Calculated properties

According to HSE06 ΔSCF on r2SCAN+rVV10 geometries, a Hf atom (in C7H11HfN; bonded to N and 5 C, and to 2 O of the surface) of the adsorbed product of the step O-Hf(C5H5)(NMe2)2* + H → O-Hf(C5H5)(NMe2)* + HNMe2 (earlier: HfCp(NMe2)3 binds at O-H and loses NMe2 as HNMe2) on α-cristobalite SiO2(101) surface with 4.9 single silanol groups per nm² (coverage 0.61 per nm²) (remark: not checked against measurements; the product may have lower forms; about the mean of a spin-split line; less sure for a transition metal in a compound) has a core-level Hf 4f7/2 binding-energy shift (relative to Hf bonded to 3 N and 5 C in gaseous HfCp(NMe2)3) of 0.22 eV.

According to HSE06 on r2SCAN+rVV10 geometries, sphalerite-structure AlN:(Ca,Si) with 8.33 at.% Ca and 8.33 at.% Si relative to all cations (stress-free, one quasi-random Al40Ca4Si4N48 cell) (remark: not checked against measurements) has an energy relative to the wurtzite phase of 32.1 meV per formula unit.

According to DFT (r2SCAN), Si_In at the P core of the 30° Shockley partial dislocation in InP (space group F-43m) (Burgers vector 1/6⟨112⟩, line along ⟨110⟩, glide plane (111), core structure: glide set, with its core atoms paired along the line, one defect per 16.7 Å of line) (remark: this method missed its lab check in Si; includes the potential of a charged line, which depends on the cell) has a binding energy to the dislocation (positive if they attract, Fermi level 0.49 eV above the valence band) of 0.23 eV and a binding energy to the dislocation (positive if they attract, Fermi level 0.99 eV above the valence band) of 0.72 eV.

According to HSE06 on r2SCAN geometries, an O atom (bonded to 2 In, 1 Ga and 1 Zn; 2.75 Å from the defect) at an O vacancy holding two H (charge 0; as one H on metal and a hydroxyl; the missing O was bonded to 3 In; nearest metals In at 2.0 Å, In at 2.1 Å, In at 2.3 Å, Zn at 3.0 Å and Zn at 3.2 Å) in amorphous InGaZnO4 (remark: such values missed their lab check; a learned potential made the glass; it may ionize in a larger cell; includes a lasting rearrangement of the glass) has a quadrupole coupling C_Q of ¹⁷O of 1.98 MHz.

According to harmonic transition-state theory on r2SCAN+rVV10//rev-vdW-DF2, the loss of one H atom from adsorbed CH3C(CH3)OH to the Ru(0001) surface, leaving CH3C(CH2)OH* and H* (remark: the same calculation in rev-vdW-DF2 missed its lab check on barriers) has a log10 of the forward rate constant in s⁻¹ (200 °C) of 8.9, a log10 of the forward rate constant in s⁻¹ (300 °C) of 9.6, a log10 of the forward rate constant in s⁻¹ (400 °C) of 10.2 and a log10 of the backward rate constant in s⁻¹ (300 °C, per site at unit coverages) of 3.1.

At the DFT (r2SCAN) level, a Zn atom (bonded to 4 O and 1 H; to 4 O without the defect; 1.68 Å from the defect) at interstitial H (charge -1; as H on metal; nearest metals Ga at 1.7 Å, Zn at 1.7 Å, In at 3.0 Å, Ga at 3.0 Å and In at 3.2 Å) in amorphous In-Ga-Zn oxide (In:Ga:Zn = 2:2:1) (remark: not checked against measurements; a learned potential made the glass; usually not the lowest form at this charge; includes a lasting rearrangement of the glass; without the cell's charged background, about 0.2 eV higher per unit of positive charge; with the core hole its sign may differ) shows an initial-state Zn 1s binding-energy shift (relative to its element's mean in the defect-free film) of 0.13 eV and an initial-state Zn 1s binding-energy shift (relative to the same atom without the defect) of 0.10 eV.

At the r2SCAN ΔSCF on r2SCAN+rVV10 geometries level, an O atom (bonded to C, and to Al of the surface) of intact adsorbed acetylacetone (enol) on AlN(10-10) (clean surface) (coverage 1.08 per nm²) (remark: its lab check passed, but had no case like this; at best metastable, as a reacted form is lower) shows a core-level O 1s binding energy (from the vacuum level of the adsorbate-free surface, calibrated to one measured line) of 536.34 eV.

According to DFT (r2SCAN), the (100) surface of Pt2Si (space group I4/mmm) (15.8 Å slab, relaxed in the 1×1 cell, cut between atomic planes 1.97 Å apart, with Pt and Si outermost on both sides, for the Pt atom 0.12 Å below the outermost atom) has an outward displacement from the bulk site of -0.05 Å, a lateral displacement from the bulk site of 0.12 Å, a Bader charge of -0.80 e and a shortest Pt-Si distance of 2.404 Å.

According to ωB97X-D3(BJ), TaF5 + SiH4 → Ta(SiH3)F4 + HF (silylation, gas phase) has a reaction entropy at 298 K and 1 bar of 25.1 J/(mol K) and a zero-point contribution to the reaction enthalpy of 0.6 kJ/mol.

According to DFT (r2SCAN), S substituting for Co at the Σ9 (221)[1-10] symmetric tilt grain boundary in fluorite CoSi2 (2.36 solute atoms per nm²) (remark: the solute's site lies off the boundary plane; the solute changed the boundary's structure) has a shortest S-Si distance of 2.28 Å, a Bader charge of the S solute of -1.49 e and an expansion normal to the boundary, relative to the clean one of 0.18 Å.

According to r2SCAN+rVV10, the etch step (*Ge)(*GeH)(*Si)SiF + HF(g) + H2O(g) → (*GeH)(*Si)SiF2 + *GeH + H2O(g) (HF breaking the Si-Ge back bond, with H2O as the proton's relay) on Si0.5Ge0.5(100)-(2×1), with one H on each dimer atom (at the Si that starts bonded to F at 1.61, Si at 2.36, Ge at 2.39 and Ge at 2.46 Å, whose 2.39 Å bond breaks, 1.22 nm² cell) (remark: one random arrangement of the alloy) has a length of the new Si-F bond in the product of 1.60 Å and a length of the new Ge-H bond in the product of 1.54 Å.

At the DFT (r2SCAN) level, tungsten substituting for hafnium in ordered Hf0.5Zr0.5O2 (space group Pc) (net spin 1 μB at charge -3 and 0 μB at charge -4) (remark: a lower electronic state was found; one charge would lose its carrier to a band; such barriers missed their lab check, and real ones can be far lower) shows a classical capture barrier from the configuration-coordinate curves (electron capture at charge -3) of 0.33 eV and a Marcus capture barrier (electron capture at charge -3) of 0.27 eV.

At the r2SCAN with HSE06 band edges level, sodium substituting for indium in ordered In0.125Al0.875N (space group Cm) (an ordered alloy, with chemical potentials relative to the elements of -0.84 eV for Na and 0 eV for In) (remark: an unsure finite-size correction; not checked against measurements) shows a formation energy with Fermi level at valence band top (charge -2) of 8.35 eV.

At the DFT (r2SCAN) level, one added water molecule (whole or as two hydroxyls) in amorphous Ga-Zn oxide (Ga:Zn = 1:1) (at a site beside a void where it rests at charge 0 as two hydroxyls, with O bonded to Zn at 1.93 Å, Zn at 2.00 Å, Zn at 2.10 Å, and O bonded to Zn at 1.90 Å) (remark: a learned potential made the glass; not checked against measurements, and a related check on crystals missed; one site in one model) shows an energy as two hydroxyls less that as the whole molecule of -0.02 eV.

According to hybrid DFT (HSE06), P on C's site in C (space group Fd-3m) (remark: the host's gap may be too narrow; this method missed its lab check) has a transition level above valence band (+1/0) of 4.66 eV and a transition level below conduction band (+1/0) of 0.64 eV. As measured, C (diamond, Fd-3m) has a defect level below the conduction band of 604 meV (for P, donor ionisation energy) and a defect level below the conduction band of 0.57 eV (for P, donor, low doping).

According to ωB97M-V/SMD//B3LYP-D4 with 12 explicit outer waters, the reaction [TaO(OH)3(H2O)2] + C4H6O5 ⇌ [Ta(C4H4O5)(OH)3(H2O)] + 2 H2O in aqueous solution (ligand, in any protonation state: L-malate) (remark: not checked against measurements, and ωB97M-V/SMD's mean absolute error on binding constants is 1.8 log units) has a log10 of the equilibrium constant at 25 °C of 5.3 and a standard Gibbs energy of reaction at 25 °C of -30.0 kJ/mol.